DFT results

Compound & Case & Theory & Remark & Result \\
\hline
aqueous-phase complex formation equilibrium [Fe(H$_2$O)$_6$]³⁺ + C$_5$H$_{10}$NO$_2$S⁻ ⇄ [Fe(C$_5$H$_{11}$NO$_2$S)(OH)(H$_2$O)$_4$]²⁺ + H$_2$O & ligand, in any protonation state: L-methioninate & LC-ωPBE-D3(BJ)/SMD//B3LYP-D4 with no outer waters & the same calculation in ωB97M-V/SMD missed its lab check; the method's mean absolute error on like measurements is 10.4 log units & lg K for complex formation at 25 °C 24.7 \\
the aqueous equilibrium [Hg(NO3)(H2O)5]⁺ + NO3⁻ ⇌ [Hg(NO3)2(H2O)4] + H2O & ligand, in any protonation state: nitrate & ωB97M-V/SMD//B3LYP-D4 with no outer waters & this method missed its lab check; the method's mean absolute error on like measurements is 9.3 log units & lg K for complex formation at 25 °C 1.1; standard Gibbs free energy of reaction at 25 °C -6.5 kJ mol⁻¹ \\
the aqueous equilibrium [Ti(H2O)6]³⁺ + C2H3O2⁻ ⇌ [Ti(C2H3O2)(H2O)5]²⁺ + H2O & ligand, in any protonation state: acetate & r2SCAN-D4/SMD//B3LYP-D4 with 12 explicit outer waters & the same calculation in ωB97M-V/SMD missed its lab check; the method's mean absolute error on like measurements is 2.9 log units & lg K for complex formation at 25 °C 4.1 \\
reaction [Cd(C$_3$H$_2$O$_4$)(H$_2$O)$_6$] + C$_3$H$_2$O$_4$²⁻ ⇌ [Cd(C$_3$H$_2$O$_4$)$_2$(H$_2$O)$_3$]²⁻ + 3 H$_2$O in aqueous solution & ligand, in any protonation state: malonate & ωB97M-V/SMD//B3LYP-D4 with 12 explicit outer waters & this method missed its lab check; the method's mean absolute error on like measurements is 2.5 log units; a structure keeps a stray imaginary mode & lg K for complex formation at 25 °C 1.4; standard Gibbs free energy of reaction at 25 °C -7.7 kJ mol⁻¹ \\
the aqueous equilibrium [Co(C6H5N3)(H2O)5]²⁺ + C6H5N3 ⇌ [Co(C6H5N3)2(H2O)4]²⁺ + H2O & ligand, in any protonation state: benzotriazole & r2SCAN-D4/SMD//B3LYP-D4 with no outer waters & the same calculation in ωB97M-V/SMD missed its lab check; the method's mean absolute error on like measurements is 10.1 log units & lg K for complex formation at 25 °C 1.9 \\
the aqueous equilibrium [V(H2O)6]³⁺ + C6H4O2²⁻ ⇌ [V(C6H4O2)(H2O)4]⁺ + 2 H2O & ligand, in any protonation state: catecholate & ωB97M-V/SMD//B3LYP-D4 with 12 explicit outer waters & this method missed its lab check; the method's mean absolute error on like measurements is 2.5 log units & lg K for complex formation at 25 °C 23.6; standard Gibbs free energy of reaction at 25 °C -134.9 kJ mol⁻¹ \\
formation of [Ru(C$_2$H$_3$O$_2$)$_2$(H$_2$O)$_4$] from [Ru(C$_2$H$_3$O$_2$)(H$_2$O)$_5$]⁺ and C$_2$H$_3$O$_2$⁻ in aqueous solution with loss of H$_2$O & ligand, in any protonation state: acetate & ωB97M-V/C-PCM//B3LYP-D4 with no outer waters & the same calculation in ωB97M-V/SMD missed its lab check & lg K for complex formation at 25 °C 11.3 \\
the aqueous equilibrium [Ag(C2H3N3)(H2O)2]⁺ + C2H3N3 ⇌ [Ag(C2H3N3)2]⁺ + 2 H2O & ligand, in any protonation state: 1,2,4-triazole & r2SCAN-D4/SMD//B3LYP-D4 with 12 explicit outer waters & the same calculation in ωB97M-V/SMD missed its lab check; the method's mean absolute error on like measurements is 2.9 log units & lg K for complex formation at 25 °C 4.2 \\
[Ru(H$_2$O)$_6$]3+ + C$_6$H$_{18}$N$_4$ = [Ru(C$_6$H$_{18}$N$_4$)(H$_2$O)$_2$]3+ + 4 H$_2$O (aqueous) & ligand, in any protonation state: triethylenetetramine & ωB97M-V/SMD//B3LYP-D4 with no outer waters & this method missed its lab check; the method's mean absolute error on like measurements is 9.3 log units & lg K for complex formation at 25 °C 54.8; standard Gibbs free energy of reaction at 25 °C -312.9 kJ mol⁻¹ \\
the aqueous equilibrium [Ru(SO4)(H2O)5] + SO4²⁻ ⇌ [Ru(SO4)2(H2O)4]²⁻ + H2O & ligand, in any protonation state: sulfate & PBE0-D3(BJ)/SMD//B3LYP-D4 with no outer waters & the same calculation in ωB97M-V/SMD missed its lab check; the method's mean absolute error on like measurements is 10.0 log units; a structure keeps a stray imaginary mode & lg K for complex formation at 25 °C 8.5 \\
[Co(C$_2$H$_3$O$_2$)(H$_2$O)$_5$]²⁺ + C$_2$H$_3$O$_2$⁻ = [Co(C$_2$H$_3$O$_2$)$_2$(H$_2$O)$_4$]⁺ + H$_2$O (aqueous) & ligand, in any protonation state: acetate & ωB97M-V/SMD//B3LYP-D4 with 12 explicit outer waters & this method missed its lab check; the method's mean absolute error on like measurements is 2.5 log units & lg K for complex formation at 25 °C 4.4; standard Gibbs free energy of reaction at 25 °C -25.3 kJ mol⁻¹ \\
complex formation step C$_3$H$_4$N$_2$ + [Rh(H$_2$O)$_6$]³⁺ ⇌ [Rh(C$_3$H$_4$N$_2$)(H$_2$O)$_5$]³⁺ + H$_2$O in aqueous medium & ligand, in any protonation state: pyrazole & r2SCAN-D4/SMD//B3LYP-D4 with 12 explicit outer waters & the same calculation in ωB97M-V/SMD missed its lab check; the method's mean absolute error on like measurements is 2.9 log units & lg K for complex formation at 25 °C 11.1 \\
aqueous equilibrium [Ce(H2O)8]³⁺ + C2F3O2⁻ ⇌ [Ce(C2F3O2)(H2O)8]²⁺ & ligand, in any protonation state: trifluoroacetate & PBE0-D3(BJ)/SMD//B3LYP-D4 with no outer waters & the same calculation in ωB97M-V/SMD missed its lab check; the method's mean absolute error on like measurements is 10.0 log units & lg K for complex formation at 25 °C 1.3 \\
aqueous equilibrium [Pb(HO2)(H2O2)(OH)(H2O)] + HO2⁻ ⇌ [Pb(HO2)3]⁻ + 2 H2O & ligand, in any protonation state: peroxide & r2SCAN-D4/SMD//B3LYP-D4 with 12 explicit outer waters & the same calculation in ωB97M-V/SMD missed its lab check; the method's mean absolute error on like measurements is 2.9 log units & lg K for complex formation at 25 °C 1.6 \\
the aqueous equilibrium [Cu(H2O)6]²⁺ + C6H8N3O2⁻ ⇌ [Cu(C6H8N3O2)(H2O)4]⁺ + 2 H2O & ligand, in any protonation state: L-histidinate & r2SCAN-D4/SMD//B3LYP-D4 with no outer waters & the same calculation in ωB97M-V/SMD missed its lab check; the method's mean absolute error on like measurements is 10.1 log units & lg K for complex formation at 25 °C 23.2 \\
complex formation step C$_3$H$_4$N$_2$ + [Ru(C$_3$H$_4$N$_2$)$_2$(H$_2$O)$_4$]³⁺ ⇌ [Ru(C$_3$H$_4$N$_2$)$_3$(H$_2$O)$_3$]³⁺ + H$_2$O in aqueous medium & ligand, in any protonation state: imidazole & ωB97M-V/C-PCM//B3LYP-D4 with no outer waters & the same calculation in ωB97M-V/SMD missed its lab check & lg K for complex formation at 25 °C 12.1 \\